Calculated properties

r²SCAN+rVV10 gives BaGeP2 [I-42d] a one-dimensional r.m.s. amplitude of vibration of barium atoms at 298 K of 0.112 Å, a one-dimensional r.m.s. amplitude of vibration of germanium atoms at 298 K of 0.091 Å and a one-dimensional r.m.s. amplitude of vibration of phosphorus atoms at 298 K of 0.108 Å.
HSE06 + spin-orbit coupling predicts that CuSnSbSe3 [P21/m] has a Seebeck coefficient S of the undoped material at 300 K along the principal axis of lowest conductivity of -62 μV/K and a Seebeck coefficient S of the undoped material at 600 K along the principal axis of lowest conductivity of 0 μV/K.
r²SCAN predicts that La4IrPt2 [C2/m] has a C11 of 52.3 GPa.
r²SCAN+rVV10 gives RbScAu2Sb2 [P-3m1] a V_zz at the Au nucleus of 31.0 ×10²¹ V/m², an EFG asymmetry (Au) of 0.00, an absolute value of the nuclear quadrupole coupling constant of gold of 410 MHz and a maximum gold nuclear quadrupole resonance (NQR) frequency of 205 MHz.
r²SCAN predicts that the 193Ir Mössbauer spectrum of Ti2Ir2Cu2GaAl [P-4m2] has an Ir quadrupole splitting of -0.04 mm/s, a V_zz at the Ir nucleus of -0.26 ×10²¹ V/m² and an EFG asymmetry (Ir) of 0.12.
r²SCAN + spin-orbit coupling gives Sr2NiRh [Amm2] an orbital moment per Rh atom (M ∥ a) of 0.027 μ_B and an orbital moment μ_L of Rh for b-axis magnetisation of 0.021 μ_B.
r²SCAN+rVV10 gives Ba3InN [P-1] a (ρλ)_max (worst transport axis) of 386 ×10⁻¹⁶ Ω m².
r²SCAN + spin-orbit coupling gives Na2Ni2TiS4 [C2/m] a MAE/V of 0.23 MJ/m³ and a magneto-crystalline anisotropy energy E_MCA of 0.11 meV per magnetic atom.
r²SCAN + spin-orbit coupling gives HfCrAl5 [P4/mmm] a m_orb(Cr) for M ∥ c of -0.007 μ_B, an orbital moment per Hf atom (M ∥ a) of 0.002 μ_B and an orbital moment per Cr atom (M ∥ a) of 0.011 μ_B.
r²SCAN predicts that CoAuSe2 [P21/m] has a V_zz at the Au nucleus of -39.8 ×10²¹ V/m² and an EFG asymmetry (Au) of 0.02.
r²SCAN+rVV10 with HSE06 band edges gives BiF3 (101) with a CaGeN2 (110) overlayer (remark: this method missed its lab check) a conduction-band edge of CaGeN2 above that of BiF3 of 1.88 eV.
r²SCAN + spin-orbit coupling gives electrons in the conduction band of Sb8Te9 [R-3m] (remark: The undoped crystal's own electrons and holes change the coefficient by 10 μV/K or more up to 10¹⁹ per cm³ at 300 K, up to 10²⁰ at 600 K and up to 10²⁰ at 900 K, and the second set's often at heavier doping and lower temperature too. Those values, of which some even have their sign reversed, hang on the overlap, and on giving electrons and holes the same relaxation time. r2SCAN can close a real gap. HSE06 gives these bands no gap) a thermopower at 900 K for a doping level of 1e+18 cm⁻³ of -9 μV/K.
a dielectric-dependent hybrid + spin-orbit coupling gives SrTiO3/YAl0.25Lu0.75O3, strained to NdScO3 (001) (remark: the hole barrier from the first layer into the second missed its lab check) a valence-band edge of SrTiO3 above that of YAl0.25Lu0.75O3 of 0.241 eV.
r²SCAN + spin-orbit coupling predicts that NiPdPtZn [I-4m2] has a m_orb(Pd) for M ∥ c of -0.005 μ_B, a m_orb(Pt) for M ∥ c of 0.092 μ_B, an orbital moment per Ni atom (M ∥ a) of 0.046 μ_B and an orbital moment per Pd atom (M ∥ a) of 0.009 μ_B.
r²SCAN predicts that Sr3AuGe3 [C2/m] has a V_zz at the Au nucleus of 42.8 ×10²¹ V/m², an EFG asymmetry (Au) of 0.07, an absolute value of the nuclear quadrupole coupling constant of gold of 566 MHz and a maximum gold nuclear quadrupole resonance (NQR) frequency of 283 MHz.
r²SCAN gives BaIr4B4 [P42/n] a V_zz at the Ir nucleus of -11.2 ×10²¹ V/m² and an EFG asymmetry (Ir) of 0.29.